K2Ti4O9 (potassium tetratitanate) (C2/m), at 16 GPa / PBEsol (remark: doubtful) / hole effective mass (harmonic mean over directions) 3.644 mₑ